DFT results

formula  space group  case  functional  remark  result
CoNiSi4 (cobalt nickel silicide)  P4/nmm, #129  -  r2SCAN  -  N(E) within ~0.4 eV of EF 0.188 states/eV per atom
InGaAl2O6  R3  +3% uniaxial strain along [11-20]  optB88-vdW  doubtful  directionally averaged hole effective mass (harmonic mean) 1.694 m₀